{"compound": "PdTeI", "space_group": "P42/mmc", "system": "substitutional Co impurity at the Pd site (CoPd), 1 out of 8", "method": "optB86b-vdW", "remark": "doubtful: it includes the strain energy of another functional's geometry", "energy of substitution [eV]": 0.13}
{"compound": "ZrS2Br2", "space_group": "C2/m", "system": "free-standing 2D crystal, 3-layer slab", "method": "HISS", "calculated minimum direct band gap [eV]": 2.858}
{"compound": "AuAg(001) surface", "space_group": "Pmma", "system": "film thickness 10.0 Å", "method": "GGA-PBEsol", "workfunction [eV]": 5.06}
{"compound": "Hf2NiSi2", "space_group": "C2/m", "system": "neutral Ni vacancy (VNi), 30-atom simulation cell, with respect to the elemental phases", "method": "HSE06", "remark": "doubtful: it includes the strain energy of another functional's geometry", "defect formation energy [eV]": 2.09}
{"compound": "TiPd7Cu4", "space_group": "P-3m1", "method": "rVV10", "density of electronic states g(E) within roughly 0.4 eV on either side of the Fermi level [states/eV per atom]": 0.722}
{"compound": "VNi14Si", "space_group": "P4/mmm", "system": "neutral Ni vacancy (Vac_Ni) (site 2 of 5), 32-atom host supercell", "method": "r²SCAN", "remark": "doubtful", "density of electronic states g(E) within roughly 0.4 eV on either side of the Fermi level [states/eV per atom]": 0.944, "spin polarisation near the Fermi level [%]": -58.06, "total spin moment m_s of the cell [μB]": 11.99, "largest on-site spin moment [μB]": 0.883}
{"compound": "ZrNi2Sn", "space_group": "P63/mmc", "method": "GGA-PBEsol", "remark": "without LO-TO splitting", "top zone-centre optical mode [cm-1]": 239}
{"compound": "Mg3Y2Au4", "space_group": "P-3m1", "method": "LDA", "density of electronic states g(E) within roughly 0.2 eV on either side of the Fermi level [states/eV per atom]": 0.552}
{"compound": "RuGa", "space_group": "P4/mmm", "system": "neutral Ru vacancy, under -1.5% of biaxial strain in the (001) plane, 32-atom cell", "method": "GGA-PBEsol", "density of electronic states g(E) within roughly 0.4 eV on either side of the Fermi level [states/eV per atom]": 0.795}
{"compound": "SnPt2S2Se4", "space_group": "C2/m", "system": "substitutional Cl impurity at the Se site (ClSe) (next to 3 Pt), 1 out of 12", "method": "HSE06", "calculated maximum bandgap in the neighbourhood of the Fermi energy [eV]": 0.887, "calculated energy gap between occupied and unoccupied states [eV]": 0.000}
{"compound": "TiVPtSe6", "space_group": "Cm", "system": "sheet, 2 layers", "method": "r²SCAN+D3(BJ)", "magnetization M [Bohr magnetons per atom]": 0.12}
{"compound": "Cu2InAlS2Se2", "space_group": "C2", "method": "HSE06", "calculated minimum direct band gap [eV]": 1.787}
{"compound": "ZrTaRu", "system": "thin (110)-oriented layer, about 11 Å thick, with iron in place of the outermost ruthenium", "method": "r²SCAN", "workfunction [eV]": 3.92}
{"compound": "Cu2PtNiAl4", "space_group": "P4/mmm", "method": "r²SCAN", "E_form [eV/atom]": -0.56}
{"compound": "TiTaMo2(010) surface", "space_group": "Cmcm", "system": "film thickness 8.9 Å", "method": "r²SCAN", "average nearest-neighbor distance ⟨d_NN⟩ [Å]": 2.677, "height difference between the highest and lowest nuclei in the film [Å]": 6.640, "closest atom–atom distance [Å]": 2.631}
{"compound": "Nb5Al(010) surface", "space_group": "Cmmm", "system": "film thickness 20.4 Å", "method": "r²SCAN+SOC", "remark": "doubtful: it includes the strain energy of another functional's geometry", "surface energy [J/m2]": 2.55}